DFT results

PtCu4Ga (P-3m1), (11-20) surface, 8.3 Å film | optB88-vdW (remark: doubtful: it includes the strain energy of another functional's geometry) | surface energy σ 1.46 J/m2